Calculated properties

An In atom (bonded to 6 O; 3.97 Å from the defect) at an O vacancy (charge 0; the missing O was bonded to 1 In, 1 Ga and 2 Zn; nearest metals Zn at 1.7 Å, Zn at 1.7 Å, Ga at 1.7 Å, In at 2.4 Å and In at 3.4 Å) in melt-quenched amorphous InGaZnO4 (quench rate 270 K/ps) was studied in r²SCAN (remark: not checked against measurements; a learned potential made the glass; includes a lasting rearrangement of the glass; with the core hole its sign may differ), where its In 1s binding energy shift without final-state effects, relative to the In average in the defect-free film equals 0.15 eV and its In 1s binding energy shift without final-state effects, relative to the same atom in the absence of the defect equals 0.01 eV.